## orthorhombic Ga3InP3Sb [Pmm2]
LDA results
lowest optical phonon frequency at Γ (imaginary shown as negative): 38.69 1/cm

## trigonal AgAlS2 [P3m1], under uniaxial strain of -1% in the [1-100] direction
PBEsol results
lowest optical phonon frequency at Γ (imaginary shown as negative): 45.47 1/cm
direction-averaged optical dielectric constant: 8.101
polarization-averaged long-wavelength refractive index: 2.846
experimental value: unstrained AgAlS2 (chalcopyrite, I-42d): refractive index = 2.3

## C15 CaPd2 [Fd-3m]
PET-OMat-S (machine-learned potential) results
lowest optical phonon frequency at Γ (imaginary shown as negative): 64.43 1/cm

## rhombohedral ordered Ge0.9Sn0.1 [R3m]
PET-OMAD-S (machine-learned potential) results
lowest optical phonon frequency at Γ (imaginary shown as negative): 34.46 1/cm

## hexagonal Ni3AgBi [P-6m2]
LDA results
lowest optical phonon frequency at Γ (imaginary shown as negative): 22.83 1/cm

## cubic InN [Pa-3]
PBEsol results
lowest optical phonon frequency at Γ (imaginary shown as negative): 73.74 1/cm

## orthorhombic PbGe9 [Imm2]
GFN1-xTB (tight binding) results
lowest optical phonon frequency at Γ (imaginary shown as negative): 30.11 1/cm

## hexagonal RbGe2AsBr2 [P-6m2]
r²SCAN results
lowest optical phonon frequency at Γ (imaginary shown as negative): 45.05 1/cm

## FeB-type TiSi [Pnma], +1.5% uniaxial strain along [010]
MACE-MPA-0 (machine-learned potential) results
lowest optical phonon frequency at Γ (imaginary shown as negative): 140.2 1/cm

## orthorhombic ordered ZnSe0.5Te0.5 [Amm2]
PBE results
lowest optical phonon frequency at Γ (imaginary shown as negative): -60.74 1/cm

## In2TeSe [R3m]
PET-OMAD-S+D3(BJ) (machine-learned potential) results
lowest optical phonon frequency at Γ (imaginary shown as negative): 29.02 1/cm

## monoclinic Hf4PtSi3 [Pm]
MACE-MPA-0 (machine-learned potential) results
lowest optical phonon frequency at Γ (imaginary shown as negative): 78.54 1/cm